| Compound | Space group | Case | Theory | Remark | Result |
|---|---|---|---|---|---|
| the gas-phase reaction Si(CH3)3(OH) → Si(CH3)2(O) + CH4 | - | - | RPBE//PBE0-D3(BJ) | not checked against measurements | molar enthalpy of reaction at 298 K 118.0 kJ mol⁻¹ |
| GaInO$_{4}$Zn | P2/m, #10 | Al-vacancy pair ($\mathrm{Al_{Zn}}$–$\mathrm{V_{O}}$), with its cations ordered, on the O site with 3 In + 1 Zn neighbours at a mean 2.12 Å, net spin 0 μB at charge +3 and 1 μB at charge +2 | DD-r2SCAN | one charge is never the lowest (negative U); the pair isn't bound at some charges; from an extrapolated curve; such barriers missed their lab check, and real ones can be far lower | classical barrier for electron capture at charge state +3 (configuration-coordinate diagram) 0.01 eV; non-radiative electron-capture barrier by Marcus theory, starting from charge state +3 0.00 eV; activation barrier for capture of a hole at charge +2, Marcus model 1.21 eV |
| amorphous InGaZnO_x (In/Ga/Zn molar ratio 2/2/1) | - | In atom (bonded to 5 O at 2.07 to 2.18 Å), defect-free, quenched sample 6 | HSE06 on r2SCAN geometries | such values missed their lab check, which had only other elements; a learned potential made the glass | ¹¹⁵In quadrupolar coupling constant C_Q 264 MHz |
| gas-phase negative ion formation via e⁻ + SiHI$_{2}$ → SiHI⁻ + I | - | - | B2GP-PLYP-D3(BJ)//ωB97X-D3(BJ) | not checked against measurements | thermodynamic threshold (T = 0 K) 0.53 eV |
| gas-phase reaction Ir(C5Me5)(CO)2 → Ir(C5Me5)(CO) + CO | - | - | r2SCAN-D4//PBE0-D3(BJ) | not checked against measurements; a ground state's spin is unsure | bond dissociation enthalpy at 298 K 290.0 kJ mol⁻¹ |
| Ti segregated at the Σ3 (111)[1-10] symmetric tilt grain boundary in fcc Al | - | substituting for Al 2.3 Å from the boundary plane, one solute atom per 0.83 nm² | r2SCAN | this method missed its lab check; may depend on the cell's size | dopant or impurity segregation energy, bulk Al substitutional site as zero (negative if trapped) 0.03 eV |
| diamond-cubic Ge | - | Ga-vacancy complex ($\mathrm{Ga_{Ge}}$–$\mathrm{V_{Ge}}$), net spin 0 μB at charge -1 and 1 μB at charge -2 | HSE06 | the spin is unsure; depends on the cell's size | mass-weighted lattice relaxation ΔQ between the -1 and -2 charge states 2.34 amu^½ Å; maximum atomic displacement between charge states -1 and -2 0.11 angstrom |
| NaTl-type LiZn | Fd-3m, #227 | r2SCAN structure | LAK + Boltzmann transport with a constant mean free path | not checked against measurements | Δρ$_{⊥}$/ρ$_{0}$ (orbital, averaged over three axes, Bλ = 100 T·nm) 0.45 %; Δρ$_{⊥}$/ρ$_{0}$ (orbital, averaged over three axes, Bλ = 1000 T·nm) 17 %; longitudinal Lorentz-force magnetoresistance Δρ/ρ$_{0}$ (three-axis mean, B × mean free path = 100 T nm) 0.28 %; longitudinal Lorentz-force magnetoresistance Δρ/ρ$_{0}$ (three-axis mean, B × mean free path = 1000 T nm) 8.8 % |
| AlCl3 adsorbed on hydroxylated MgO(111), with 13.1 bridging OH per nm² | - | coverage 1.09 per nm², intact | ωB97M-V//r2SCAN+rVV10 | not checked against measurements | adsorption energy with respect to 1/2 Al$_{2}$Cl$_{6}$(g) -2.26 eV |
| dissociation step *CH$_{2}$OH → *CH$_{2}$ + *OH on the (10-15) facet of Ru | - | - | RPBE//rev-vdW-DF2 | not checked against measurements | reaction energy with each species adsorbed separately -0.95 eV |
| gas-phase fragmentation of the CoHCl$_{2}$⁻ anion to CoHCl⁻ and atomic chlorine | - | - | ωB97M-V//ωB97X-D3(BJ) | not checked against measurements | energy of dissociation at 0 K 3.95 eV |
| amorphous In-Ga-Zn oxide (In:Ga:Zn = 2:1:1) | - | O atom (bonded to 2 In and 2 Zn; 2.44 Å from the defect) at an O vacancy (charge +2; the missing O was bonded to 2 In, 1 Ga and 1 Zn; nearest metals Zn at 2.2 Å, Ga at 2.4 Å, In at 2.4 Å, In at 2.6 Å and Zn at 3.5 Å) | HSE06 on r2SCAN geometries | such values missed their lab check; a learned potential made the glass | oxygen-17 quadrupolar coupling C_Q 2.37 MHz |
| inverse spinel O$_{4}$SnZn$_{2}$ | P4$_{1}$22, #91 | Sn-site Sr ($\mathrm{Sr_{Sn}}$) | r2SCAN with HSE06 band edges | a further charge may be stable | maximum stable charge state 0.00 e; lowest thermodynamically stable charge state -2 e |
| monoclinic HfO$_{2}$ | P2$_{1}$/c, #14 | F-vacancy pair ($\mathrm{F_{O}}$–$\mathrm{V_{O}}$), charge 0, spin 1/2, on the O site with 4 Hf at a mean 2.20 Å and the O site with 3 Hf at a mean 2.08 Å, about C1 symmetry, nucleus: Hf with 6 O at 2.03 to 2.28 Å, 3.28 Å from the atom with the most spin | r2SCAN on HSE06 geometries | - | integrated spin magnetization in the atom's Voronoi volume 0.067 electrons |
| aqueous-phase Ge–H bond breaking by the NH$_{2}$O⁻ ion in GeH(GeH$_{3}$)$_{2}$-H (a molecular model of germanium) | - | 3 further explicit waters, etchant at 1 mol/L, direct path with no adduct | ωB97M-V/SMD//B3LYP-D4 | this method missed its lab check | relative Gibbs energy of the pre-reactive complex (25 °C, separated reactants as zero) 21.7 kJ mol⁻¹; ΔG(separated reactants → TS) at 25 °C for Ge–H rupture accompanied by Ge–O formation and 2 H transfers 126.0 kJ mol⁻¹; Gibbs free energy of the product complex relative to the separated reactants at 25 °C 25.1 kJ mol⁻¹ |
| the gas-phase dissociative electron attachment e⁻ + TeH(OSiMe3) → Te(OSiMe3) + H⁻ | - | - | B2GP-PLYP-D3(BJ)//ωB97X-D3(BJ) | not checked against measurements | thermodynamic threshold (T = 0 K) 1.98 eV |